Computed values

compound	symmetry	system	theory	remark	calculated band gap [eV]	measured
D022 VPd3	I4/mmm	+1% biaxial strain in the (001) plane	HISS	-	0.0	-
BaSr3In4N4	I4mm	-	SG4	-	0.0	-
BaSr3CaO5	Cm	-	hybrid DFT (HSE06)	-	4.1	-
YZn2Ge	P4/mmm, No. 123	+0.8% equibiaxial strain in (001)	MN12-SX	-	0.0	-
YHBrI	P63mc, No. 186	at 3 GPa	evGW@r2SCAN	-	5.2	-
WMoVCrC2	P4mm	-	HSEsol	-	0.0	-
FeIr7	Fm-3m, No. 225	-	DFT (LDA)	not the ground state	0.0	-
Pb5S2Se3	I4/mmm, No. 139	-	rev-vdW-DF2	-	0.4	-
AlGa3CO4	Cc, No. 9	-	DFT (r2SCAN)	-	3.5	-
IrPtAl2	Cmmm, No. 65	-	hybrid DFT (HSE06)	-	0.0	-
HfSe2	Pnma, No. 62	-	HISS	-	1.2	HfSe2 (phase not stated): band gap 1.13 eV (single crystal, 298 K, indirect, E perpendicular to c, optical transmission)
AuCuSi	F-43m, No. 216	-	SCAN+rVV10	-	0.0	-
Ba2SeH2	I4/mmm, No. 139	-	DFT-PBEsol	-	2.0	-
SiGe8C	R3m, No. 160	-	DFT-PBEsol	-	0.0	-
Ga6P2As3Sb	P-4m2, No. 115	(001) biaxial strain, ε_∥ = +3%, ε_⊥ = 0	hybrid DFT (HSE06)	-	0.9	-
Sc2SiGeSe6	R3, No. 146	-4.5% equibiaxial strain in (0001)	r2SCAN+D3(BJ)	-	1.0	-
Sr4Ca2P3At3	C2/m, No. 12	-	hybrid DFT (HSE06)	-	2.5	-
Cd2GeSe4	I-42m, No. 121	+1.6% equibiaxial strain in (001)	DFT (LDA)	-	1.2	-
IrPtSn4	P4/mmm, No. 123	-	hybrid DFT (HSE06)	-	0.0	-
NaZnSO4F	C2/c	-	PBEsol+D3	-	4.5	-
KTaO3	Pm-3m, No. 221	initialized in Pm-3m symmetry	TM	-	2.2	band gap 3.5 eV (perovskite)
Sr2Au	I4/mcm	-	DFT (LDA)	-	0.0	-
ZrMo2O8	C2/m	-	DFT (LDA)	-	2.9	-
CsRbH2	R3m, No. 160	-	optB88-vdW	-	2.7	-